We ran rev-vdW-DF2 on the conversion of adsorbed N$_2$H$_4$ and adsorbed fluorine into adsorbed NH$_2$NH and adsorbed HF on Mo(111) (remark: not checked against measurements) and found that its reaction energy (each species adsorbed separately) is 0.36 eV.